GeSi5C2 (R3m), +2% biaxial strain in the (0001) plane by PBEsol -> volume per atom 14.7 Å³ per atom